Formula & Space group & System & experimental value & Functional & Result \\
\hline
Sc2Se3 & R-3m & - & Sc2Se3 (Fddd): cohesive energy 4.91 eV per atom (heats of formation); Sc2Se3 (Sc2S3 type, orthorhombic, Fddd): density 4.55 g/cm³ (298 K) & DFT (r2SCAN) & D_calc 4.34 g cm⁻³; decomposition energy ΔEd (compound minus competing phases) 66 meV/atom; cohesive energy Ec 5.03 eV/atom \\
Cd3V2O8 & P21/c & temperature: 300 & - & Boltzmann equation in PET-MAD, on a structure that the potential relaxed and DFT didn't & mean lattice thermal conductivity κL at 300 K (BTE, machine learning potential) 0.85 W/(m K); BTE-calculated κ_latt in the direction of easiest heat flow at 300 K (ML interatomic potential) 1.01 W/(m K); lowest directional lattice thermal conductivity at 300 K from the Boltzmann transport equation with a machine-learning interatomic potential 0.76 W/(m K); MLIP-based Boltzmann-transport lattice thermal conductivity anisotropy (highest/lowest direction) at 300 K 1.33; isotropic average of κl at 300 K in the absence of isotopic disorder (MLFF-based Boltzmann transport calculation) 0.85 W/(m K); mode-averaged relative phonon linewidth ⟨Γ/ω⟩ (MLFF + BTE, 300 K) 7.53 % \\
MgSb2O4 & P4_2/mbc & temperature: 900, bands: hse06, carriers: holes, doping: 19 & - & phonons at Γ and the response to a field (r²SCAN) & zero-frequency dielectric constant ε(0) given to AMSET 9.1; effective polar optical phonon energy 52 meV \\
Ni2GaO4(110) surface & Imma & - & - & DFT (r2SCAN) & specific surface energy 1.46 J/m² \\
orthorhombic LaTaO4 & - & - & - & DFT (r2SCAN) & B0 140 GPa \\
Pt3In2Sb & Cmcm & - & - & DFT (r2SCAN) & r2SCAN square-wire resistivity ρ (w = 8 nm, T = 300 K) 27.7 μΩ cm \\
NaHTe & P2_1/m & - & - & r²SCAN+rVV10 & net magnetic moment μ 0.00 Bohr magnetons per atom \\
ordered Hf0.5Zr0.5Au3 & Pmm2 & - & - & revTPSS & average volume per atom 17.7 Å3/atom \\